1. Ba3Ca2Si2N6 in C2/c, at 300 K: DFT (r2SCAN) third-order force as a percentage of the second-order force for classical thermal displacements 15, percent 4-phonon contribution to τ⁻¹ of heat-carrying phonons 7, percentage of lattice thermal conductivity from wave-like tunnelling 11
2. Y4Te2SeS4 in C2/m, 300 K: r²SCAN+rVV10 third-order force as a percentage of the second-order force for classical thermal displacements 18, percent 4-phonon contribution to τ⁻¹ of heat-carrying phonons 12, percentage of lattice thermal conductivity from wave-like tunnelling 6